Computed values

Within GGA-PBEsol, MgZnS2 (magnesium zinc sulfide) (P-4m2, tetragonal) (+0.75% biaxial strain in the (001) plane) is found to have a calculated electronic band gap of 2.49 eV. Within BEEF-vdW, NbMnSe5 (niobium manganese selenide) (P2_1/m, monoclinic) (remark: not the ground state) is found to have a calculated electronic band gap of 0.00 eV. SnSiN2 (Ima2, orthorhombic) (at 5 GPa) was studied in HSE, where its calculated electronic band gap equals 0.90 eV. Within PBEsol+DMFT, Ni4B (nickel boride) (R-3m, rhombohedral) is found to have a calculated electronic band gap of 0.00 eV.